First-principles data

formula	symmetry	system	observed	functional	remark	result
monoclinic Mo3Zr2Ge4 (100)	No. 14	12.8 Å thick film	-	GGA-PBEsol	-	vacuum work function 4.51 eV
trigonal Al2Ti6N	No. 164	Ge-on-Al substitution (GeAl), site fraction 1/6	-	optB88-vdW	-	density of states within about 0.4 eV of the Fermi energy 1.020 states/eV per atom
In2Ni2Sr	-	(001)-oriented slab, approximately 10 Å thick, indexed in the unit cell of the ordered structure	-	HSE	-	vacuum work function 3.91 eV
Ti3NbMn4	Pmmm	Cd substituting for Mn (next to 4 Nb and 4 Ti), 12.5% Cd	-	GGA-PBEsol	-	density of states within about 0.4 eV of the Fermi energy 0.947 states/eV per atom; spin polarization ratio near the Fermi energy -10.59 %; largest atomic spin magnetic moment 0.313 μ_B
tetragonal Pt5Fe4Nb (110)	No. 123	7.7 Å thick film	-	HSE	doubtful	vacuum work function 4.63 eV
Sn4BiAs2	C2/m	-	-	HSE	-	theoretical band gap Eg 0.00 eV
Ba6Mg2In	Fmmm	(100) surface, 12.1 Å film	-	BLYP	-	vacuum work function 0.86 eV
monoclinic InSrClBr2 (010)	No. 11	11.8 Å thick film	-	HSE	-	surface energy 0.17 J/m²
monoclinic BiSbSSe2	No. 8	-	-	rev-vdW-DF2	-	mh* (harmonic average over directions) 0.456 m₀
L12 FeNi3	-	-	saturation moment per atom = 1.2 μB (Cu3Au type, ordered, approximate)	GGA-PBEsol	-	net magnetization 1.18 μ_B/atom
monoclinic In6NP3As2	No. 6	-	-	HSE	-	theoretical electronic gap between occupied and empty levels 0.025 eV
triclinic Al11Re4	No. 2	neutral C interstitial (C_i), Re-rich case, periodic cell with 30 atoms	-	HSE	doubtful: it includes the strain energy of another functional's geometry	energy of formation 1.79 eV
cubic Sn (110)	No. 205	6.4 Å thick film	-	DFT-LDA	doubtful	density of states within about 0.2 eV of the Fermi energy 0.484 states/eV per atom
wurtzite-stannite ZnCu2SiSe4	-	Ag-on-Cu substitution (AgCu), site fraction 1/8	undoped ZnCu2SiSe4 (wurtz-stannite, Pmn21): band gap = 2.2 eV (indirect, E parallel to c, extrapolated to 0 K)	GW (G0W0 from HSE06)	-	theoretical width of the largest electronic gap close to EF 1.634 eV; theoretical electronic gap between occupied and empty levels 1.634 eV
orthorhombic PbRh3	No. 69	-	-	HSE	-	average volume per atom 15.5 Å³/atom
tetragonal MnCr2V (100)	No. 139	8.0 Å thick film	-	r²SCAN	doubtful: it includes the strain energy of another functional's geometry	surface energy 3.40 J/m²
rhombohedral ZnRhSr2	No. 160	-	-	PBEsol+DMFT	-	maximum long-time d-shell magnetic moment in the paramagnetic phase 0.039 μ_B; max. instantaneous d moment 0.900 μ_B; mass enhancement m*/m 1.025
Hf5Fe2Au	I4/mcm	neutral Fe vacancy, 32-atom cell, from the pure elements	-	r²SCAN	-	energy of formation 1.18 eV
tetragonal In8Au (110)	No. 139	13.9 Å thick film	-	HISS	-	theoretical band gap Eg 0.00 eV
tetragonal Sn6MgCa	No. 123	Hf-on-Ca substitution (HfCa), site fraction 1/4	-	r²SCAN	-	density of states within about 0.4 eV of the Fermi energy 0.426 states/eV per atom
tetragonal Zn3Zr2	No. 127	-	-	r2SCAN+D3(BJ)-ATM	-	theoretical band gap Eg 0.00 eV
tetragonal Cu2MgGeO4	No. 82	-	-	SevenNet-0 (machine-learned potential)	-	average volume per atom 12.2 Å³/atom
SrPdTe	I41md	-	-	GGA-PBEsol	without LO-TO splitting	maximum zone-center phonon frequency (no LO-TO splitting) 183 cm^-1
rhombohedral Ta15Pb2O32	No. 148	-	-	MACE-MPA-0 (machine-learned potential)	doubtful: the cell is unstable against strain in DFT	incompressibility 120 GPa
trigonal AlTaN2 (11-20)	No. 156	4.7 Å thick film	-	HSEsol	doubtful: it includes the strain energy of another functional's geometry	surface energy 1.61 J/m²
triclinic Bi3Sb3S4Te5	No. 1	2D sheet, 2 layers thick	-	BEEF-vdW	doubtful	ionization potential (IP) 4.88 eV
tetragonal Zn2AgPd (110)	No. 123	4.0 Å thick film	-	vdW-DF2	doubtful	density of states within about 0.2 eV of the Fermi energy 0.320 states/eV per atom
triclinic FeZnPO5	No. 2	Sb-on-P substitution (SbP), site fraction 1/4	-	HSE	-	theoretical electronic gap between occupied and empty levels 3.435 eV; total spin moment per cell 0.000 μ_B; largest atomic spin magnetic moment 4.124 μ_B
rhombohedral CrVTa4C4	No. 166	neutral C-site vacancy (v_C) (next to 3 Ta and 3 V), 40-atom supercell, elemental reference states	-	PET-OMat-S (machine-learned potential)	-	energy of formation 1.49 eV
Sr5Mg	P-62m	-	-	BLYP	-	average volume per atom 47.3 Å³/atom
Ga6Se5S	-	Te-on-Se substitution (TeSe) (site 4 of 5) in a sheet, site fraction 1/15	-	HSE	-	theoretical width of the largest electronic gap close to EF 2.884 eV; theoretical electronic gap between occupied and empty levels 2.884 eV
Rb2NaRhBr6	P-3m1	neutral Rb vacancy, 30-atom cell	-	DD-PBE0	-	total spin moment per cell 1 μ_B; largest atomic spin magnetic moment 0.281 μ_B